Computed values

Compound & Symmetry & Theory & Result \\
\hline
tetragonal Ag2MgZn & I-4m2, no. 119 & DFT (r2SCAN) & field gradient Vzz (Mg) 0.52 ×10²¹ V/m²; field gradient's asymmetry (Mg) 0.00; quadrupole coupling size (Mg) 2.50 MHz; highest NQR line (Mg) 0.750 MHz; field gradient Vzz (Zn) -0.33 ×10²¹ V/m²; field gradient's asymmetry (Zn) 0.00 \\
tetragonal Al2Pt5Sc & I4/mmm, no. 139 & DFT (r2SCAN) & field gradient Vzz (Sc) 0.16 ×10²¹ V/m²; field gradient's asymmetry (Sc) 0.00; quadrupole coupling size (Sc) 0.839 MHz; highest NQR line (Sc) 0.180 MHz; field gradient Vzz (Al) -0.64 ×10²¹ V/m²; field gradient's asymmetry (Al) 0.00 \\
monoclinic Fr3O8S2 & C2/m, no. 12 & DFT (r2SCAN) & field gradient Vzz (S) 1.21 ×10²¹ V/m²; field gradient's asymmetry (S) 0.58; quadrupole coupling size (S) 2.02 MHz; highest NQR line (S) 1.07 MHz \\
Zr2NbSe4 & C2/m & DFT (r2SCAN) & field gradient Vzz (Zr) -5.55 ×10²¹ V/m²; field gradient's asymmetry (Zr) 0.13; quadrupole coupling size (Zr) 23.6 MHz; highest NQR line (Zr) 7.06 MHz; field gradient Vzz (Nb) -3.43 ×10²¹ V/m²; field gradient's asymmetry (Nb) 0.75 \\
tetragonal In3Sc4Zr & I4/mmm, no. 139 & DFT (r2SCAN) & field gradient Vzz (Sc) -0.90 ×10²¹ V/m²; field gradient's asymmetry (Sc) 0.05; quadrupole coupling size (Sc) 4.80 MHz; highest NQR line (Sc) 1.03 MHz; field gradient Vzz (Zr) 1.28 ×10²¹ V/m²; field gradient's asymmetry (Zr) 0.00 \\
monoclinic AgPdSr4 & C2/c, no. 15 & DFT (r2SCAN) & field gradient Vzz (Pd) 4.20 ×10²¹ V/m²; field gradient's asymmetry (Pd) 0.81; quadrupole coupling size (Pd) 67.0 MHz; highest NQR line (Pd) 18.3 MHz; field gradient Vzz (Ag) 3.79 ×10²¹ V/m²; field gradient's asymmetry (Ag) 0.23 \\
C11H7ClFN3O & P-1 & r²SCAN+rVV10 & field gradient Vzz (O) -15.9 ×10²¹ V/m²; field gradient's asymmetry (O) 0.14; quadrupole coupling size (O) 9.81 MHz; highest NQR line (O) 2.93 MHz; field gradient Vzz (Cl) 34.9 ×10²¹ V/m²; field gradient's asymmetry (Cl) 0.13 \\
tetragonal GaRh2SbTa2 & I-42d, no. 122 & DFT (r2SCAN) & field gradient Vzz (Ga) -1.14 ×10²¹ V/m²; field gradient's asymmetry (Ga) 0.00; quadrupole coupling size (Ga) 4.73 MHz; highest NQR line (Ga) 2.36 MHz; field gradient Vzz (Sb) 1.65 ×10²¹ V/m²; field gradient's asymmetry (Sb) 0.00 \\
BaSr3Pu2N6 & C2/m & DFT (r2SCAN) & field gradient Vzz (Ba) -36.4 ×10²¹ V/m²; field gradient's asymmetry (Ba) 0.27; quadrupole coupling size (Ba) 208 MHz; highest NQR line (Ba) 105 MHz \\
orthorhombic CuHfNi & Cmmm, no. 65 & DFT (r2SCAN) & field gradient Vzz (Ni) -4.58 ×10²¹ V/m²; field gradient's asymmetry (Ni) 0.41; quadrupole coupling size (Ni) 18.0 MHz; highest NQR line (Ni) 9.23 MHz; field gradient Vzz (Cu) -0.80 ×10²¹ V/m²; field gradient's asymmetry (Cu) 0.14 \\
tetragonal AgGe2Sc & P4/mmm, no. 123 & DFT (r2SCAN) & field gradient Vzz (Ge) 12.9 ×10²¹ V/m²; field gradient's asymmetry (Ge) 0.57; quadrupole coupling size (Ge) 61.0 MHz; highest NQR line (Ge) 9.90 MHz \\
orthorhombic AlCY & Cmcm, no. 63 & r²SCAN+rVV10 & field gradient Vzz (C) -0.96 ×10²¹ V/m²; field gradient's asymmetry (C) 0.77 \\